Calculated properties

Calculations on a F_O center in cubic scandium oxide in Ia3̄, no. 206 (overall spin moment 0 μB when the defect charge is +1, 1 μB when it is 0) with r²SCAN (remark: from an extrapolated curve; such barriers missed their lab check, and real ones can be far lower) yield a classical thermal barrier for electron capture from the 1D configuration-coordinate model, starting charge state +1 of 0.26 eV, an activation barrier for capture of an electron at charge +1, Marcus model of 0.27 eV and a hole capture barrier from Marcus theory (initial charge state 0) of 2.43 eV.
Calculations on an O atom (bonded to 3 Ga; 2.95 Å from the defect) at an O vacancy with one H 4.1 Å away (charge -1; as H on metal; the missing O was bonded to 2 Ga and 1 Zn; the metals nearest to the vacant site are Zn at 1.3 Å, Ga at 1.4 Å, Ga at 2.5 Å, Ga at 3.3 Å and Ga at 3.7 Å) in amorphous gallium zinc oxide with an atomic Ga:Zn ratio of 2:1 with HSE06 on r2SCAN geometries (remark: such values missed their lab check; a learned potential made the glass; metals trap two of the electrons; includes a lasting rearrangement of the glass) yield a NQCC C_Q for ¹⁷O of 4.99 MHz.
Calculations on a 1T-HfS₂-monolayer-supported In4 cluster (most stable 3D or vertical isomer) with r2SCAN+rVV10 yield a closest In···In contact within the cluster of 3.13 Å, a shortest adsorbate–S(surface) distance of 2.72 Å, an overall charge state of the cluster from Bader charge analysis of 1.99 e, a total Hirshfeld spin moment of the cluster of 0.5 μB and an adhesion energy from a single-point free-cluster reference at the supported geometry (positive if bound) of 3.06 eV.
Calculations on an N atom (in C4H12N2Ti; bonded to 2 C and Ti) of the adsorbed product of the step Ti(NMe2)3* → Ti(NMe2)2* + NMe2* (earlier: Ti(NMe2)4 dissociates at its bond to NMe2) on clean (111) surface of iridium (0.98 nm⁻² coverage) with RPBE ΔSCF on r2SCAN+rVV10 geometries (remark: not checked against measurements; the product may have lower forms) yield a N 1s binding energy shift with respect to N bound to 2 C and one Ti in gas-phase TDMAT (work function of the adsorbate-free surface added) of 0.22 eV.
With r2SCAN on HSE06 geometries, we obtain for Cl on C's site next to P on Si's site in 4H-SiC in P63mc (4H polytype, charge -1, spin 1/2, on the hexagonal site of C and the quasi-cubic site of Si, about C1 symmetry, nucleus: Si with 4 C at 1.88 to 1.89 Å, 2.68 Å from the atom with the most spin) (remark: the isotropic part lacks core polarization) a ²⁹Si isotropic hf coupling (Axx + Ayy + Azz)/3 of -23.0 MHz and an anisotropic ²⁹Si hyperfine constant b (A∥ = a + 2b) of -1.31 MHz.
With RPBE, we obtain for AlSb in F-43m (in tension along [100], other stresses relaxed) (remark: not checked against measurements) a nominal tensile strain at the stress maximum of 30 %.
Calculations on a V_N center in c-boron nitride (overall spin moment 0 μB when the defect charge is +1, 1 μB when it is 0) with DD-r2SCAN (remark: such values missed their lab check) yield a vertical emission energy for recombination of a conduction band electron with the defect in charge state +1 of 0.91 eV, a vertical optical ionization energy, electron to the conduction band, initial charge state 0 of 2.73 eV, a vertical PL energy, valence band hole captured by the defect at q = 0 of 3.95 eV and an E_opt (vertical), hole photoionization to the valence band from charge +1 of 5.77 eV.
With r²SCAN, we obtain for Be in solid solution in ruthenium in P6₃/mmc, no. 194 (remark: this method missed its lab check on differences between solutes) an activation energy for vacancy-mediated diffusion at equilibrium, referenced to the most stable site of 4.27 eV.
With HSE06 ΔSCF on r2SCAN+rVV10 geometries, we obtain for a surface Al atom (bonded to 5 O; 1.5 Å below the adsorbate-free surface's top heavy atom; one of 2 alike) beside reacted WCl6 (split into Cl5OW (with O from the slab, on Al) and Cl (on Al)) on bare, unpassivated (0001) surface of the α polymorph of Al₂O₃ (0.73 nm⁻² coverage) (remark: its lab check passed, but had no case like this; its calibration, in a metal, may not carry over; other products may be lower) an EB(Al 2p3/2) (adsorbate-free surface E_vac = 0, calibrated to one experimental line) of 78.59 eV.
Calculations on the (Mnᵢ + Au_Si) complex in silicon (overall spin moment 4 μB when the defect charge is 0, 5 μB when it is -1) with HSE (remark: such values missed their lab check) yield a lattice relaxation energy in charge state 0, starting from the relaxed structure of charge state -1 of 0.09 eV, a SHR in charge state 0, from the geometry of charge state -1 of 4.8, an energy of the effective phonon mode at charge 0, 1D configuration coordinate for the 0/-1 transition of 20 meV, a lattice relaxation energy in charge state -1, starting from the relaxed structure of charge state 0 of 0.09 eV, a SHR in charge state -1, from the geometry of charge state 0 of 4.6 and an energy of the effective phonon mode at charge -1, 1D configuration coordinate for the 0/-1 transition of 19 meV.
With r2SCAN with HSE06 band edges, we obtain for Mn on In's site in InAlP2 in P-4m2 (remark: this method missed its lab check on levels) a ZPL (e⁻ capture at q = 0) of 1.59 eV, an E_rel (e⁻ capture at q = 0) of 0.24 eV, an average vibrational quantum for electron capture by a centre of charge 0 of 38 meV, a lower bound on the Huang–Rhys factor S for electron capture in charge state 0 of 6.3, a classical electron capture barrier for charge state 0 of 1.87 eV and an emission FWHM at 300 K for electron capture in charge state 0 of 0.29 eV.
Calculations on an In atom (bonded to 4 O; to 5 O without the defect; 2.91 Å from the defect) at an O vacancy holding one H (charge +1; as H on metal; the missing O was bonded to 1 In, 1 Ga and 1 Zn; nearest metals Zn at 2.0 Å, Ga at 2.0 Å, In at 2.9 Å, Ga at 3.1 Å and Ga at 3.2 Å) in amorphous In-Ga-Zn-O (In:Ga:Zn = 1:2:1) with r²SCAN (remark: not checked against measurements; a learned potential made the glass; without the cell's charged background, about 0.2 eV higher per unit of positive charge; with the core hole its sign may differ) yield a ΔEB(In 1s, initial state) with respect to the pristine-film In average of 1.00 eV and a change in the atom's initial-state In 1s binding energy on introducing the defect of 0.35 eV.